First-principles data

Calculations on HfCl4 adsorbed on a full inhibitor layer of butanethiol (bound by BuSH → C4H9S* + ½ H2; 6.1 per nm²), less one molecule per cell, on bare W(110) slab (1.48 nm² supercell) with r2SCAN+rVV10 (remark: the reference layer relaxed to a lower form) yield a shortest distance from the molecule's Hf to an inhibitor's H of 3.09 Å, a Hf height of the precursor above the pristine layer's top heavy atom of 1.8 Å and a net charge of the adsorbed molecule by Bader charge analysis of -0.08 e.
With r2SCAN+rVV10, we obtain for HfCl4 adsorbed on a full inhibitor layer of (dimethylamino)trimethylsilane (bound by SiMe3(NMe2) + H* → SiC3H9* + C2H7N; 2.3 per nm²) on rutile SnO2(110) terminated by 4.7 terminal and 4.7 bridging OH groups per nm² (1.29 nm² supercell) (remark: sensitive to the slab's thickness) a shortest distance from the molecule's Hf to an inhibitor's H of 3.25 Å, a Hf height of the precursor above the pristine layer's top heavy atom of 3.4 Å and a net charge of the adsorbed molecule by Bader charge analysis of 0.00 e.
With r2SCAN+rVV10, we obtain for tetrakis(dimethylamido)hafnium adsorbed on a full inhibitor layer of aniline (bound by aniline → C6H6N* + ½ H2; 3.9 per nm²) on Mo(110), with half a layer of O in threefold hollows (2×1) (1.82 nm² cell) a shortest distance from the molecule's Hf to an inhibitor's H of 3.08 Å, a Hf height of the precursor above the pristine layer's top heavy atom of 2.6 Å and a net charge of the adsorbed molecule by Bader charge analysis of 0.01 e.
Calculations on (cyclopentadienyl)trimethoxohafnium adsorbed on a full inhibitor layer of acetylacetone (enol) (bound by Hacac + OH* → C5H7O2* + H2O; 3.3 per nm²), less one molecule per cell, on amorphous HfO2 with 6.7 OH/nm² (1.19 nm² supercell) with r2SCAN+rVV10 (remark: one patch of a glass that a learned potential made) yield a shortest distance from the molecule's Hf to an inhibitor's H of 3.08 Å, a Hf height of the precursor above the pristine layer's top heavy atom of 0.6 Å and a net charge of the adsorbed molecule by Bader charge analysis of 0.00 e.
With r2SCAN+rVV10, we obtain for bis(cyclopentadienyl)dimethylhafnium adsorbed on a full inhibitor layer of butanethiol (bound by BuSH → C4H9S* + ½ H2; 6.1 per nm²) on bare Cu(111) (1.48 nm² cell) a shortest distance from the molecule's Hf to an inhibitor's H of 3.50 Å, a Hf height of the precursor above the pristine layer's top heavy atom of 4.3 Å and a net charge of the adsorbed molecule by Bader charge analysis of 0.00 e.
With r2SCAN+rVV10, we obtain for tetrakis(dimethylamido)hafnium adsorbed on a full inhibitor layer of (dimethylamino)trimethylsilane (bound by SiMe3(NMe2) + H* → SiC3H9* + C2H7N; 3.4 per nm²) on (2×1)-reconstructed Si(100) with each dimer capped by one OH and one H (OH groups all on the same side of the row) (1.18 nm² supercell) a shortest distance from the molecule's Hf to an inhibitor's H of 3.31 Å and a Hf height of the precursor above the pristine layer's top heavy atom of 3.8 Å.
With r2SCAN+rVV10, we obtain for tetrakis(dimethylamido)hafnium adsorbed on a full inhibitor layer of aniline (bound by aniline + OH* → C6H6N* + H2O; 4.9 per nm²) on hydroxylated wurtzite ZnO(0001), with 5.6 bridging OH per nm² (1.44 nm² cell) (remark: the polar slab has an unscreened field) a shortest distance from the molecule's Hf to an inhibitor's H of 3.12 Å, a Hf height of the precursor above the pristine layer's top heavy atom of 3.8 Å and a net charge of the adsorbed molecule by Bader charge analysis of 0.01 e.
Calculations on HfCl4 adsorbed on a full inhibitor layer of butanethiol (bound by BuSH → C4H9S* + ½ H2; 6.5 per nm²) on clean NiAl(110) (0.92 nm² supercell) with r2SCAN+rVV10 yield a shortest distance from the molecule's Hf to an inhibitor's H of 3.26 Å, a Hf height of the precursor above the pristine layer's top heavy atom of 3.7 Å and a net charge of the adsorbed molecule by Bader charge analysis of -0.05 e.